Simulation summary

At the PBEsol+D3(BJ) level, ordered InP₀.₅Sb₀.₅ (space group P3m1) (remark: doubtful: it includes the strain energy of another functional's geometry) shows a formation energy of 0.0 eV per atom. At the GGA-PBE level, ScInN2 (space group P3m1) shows a formation energy of -0.8 eV per atom. According to GGA-PBE, Nb₈N₅ (space group Cmmm) has a formation energy of -0.9 eV per atom. At the GGA-PBE level, TiW2NbCo8 (space group P3m1) (remark: doubtful: it includes the strain energy of another functional's geometry) shows a formation energy of -0.1 eV per atom. At the GGA-PBEsol level, ordered NiSi₀.₇₅Ge₀.₂₅ (space group Pm) shows a formation energy of -0.5 eV per atom. At the PET-MAD-S 1.6 (machine-learned potential) level, Cs₃Cl₂Br (space group P6̄m2) shows a formation energy of -2.2 eV per atom. At the GGA-PBE level, Pb₄SSeTe₂ (space group P3m1) shows a formation energy of -0.4 eV per atom. At the GGA-PBEsol level, MgZn₄S₄Se (space group R3m) shows a formation energy of -0.9 eV per atom.